Simulation summary

- host Al-O bond close to the interface of an amorphous Al2O3 film on amorphous In3GaZn2O8, 2.8 Å into the amorphous Al2O3 from interface 2, total charge 0, reaction: among the atoms of Al-O + HF, a step that breaks O-Al, Al-O, Al-O and O-H and forms Al-O, Al-O and O-H: HISS (remark: one path at one site in one model; not checked against measurements) reaction energy ΔE_r (E_FS − E_IS) -0.61 eV
- an As dangling bond (backed by one As, one Ga and one In) near the interface of Al2O3 on As-terminated In0.5Ga0.5As(001), 1.4 Å into the In0.5Ga0.5As from interface 2, the lower As-terminated (001) face of In0.5Ga0.5As against Al2O3, total charge 0, reaction: among the atoms of As• + H2O, a step that breaks O-H and forms As-H: r²SCAN (remark: one path at one site in one model; the reactants have a lower arrangement; not checked against measurements) reaction energy ΔE_r (E_FS − E_IS) -0.12 eV